Q: What does r2SCAN+rVV10 give for the band of the rock of CH2 bonded to C and S (mixed with the rock of CH3 bonded to C; one mode per cell) at the reacting site after the step EtSH → SEt* + H* (EtSH dissociates at a bond to H) on clean Mo(110) surface (1.1 nm² cell) (remark: not checked against measurements; the product may have lower forms)?
A: The surface-normal component of the infrared intensity per cell is 0.0 km/mol.